CH2OH(ads) → CH2(ads) + OH(ads) on Al-terminated ZrAl3-type ZrAl3(110); rev-vdW-DF2; TS C···O distance (bond cleavage) 2.25 Å; modulus of the imaginary harmonic frequency of the transition structure on a rigid slab 238 cm⁻¹; net QTAIM charge on the adsorbate in the transition state -1.35 e; ΔE_ZPE‡ for the forward reaction -0.12 eV